Formula, Symmetry, System, Functional, "Electronic density of states at the Fermi energy, N(E_F) [states/(eV atom)]"
PdSi (palladium monosilicide), Pnma, "freestanding [010]-oriented nanowire, 0.87 nm in diameter,, 14 atoms per repeat, as Pd7Si7", RPBE on rescaled r²SCAN geometries, 0.509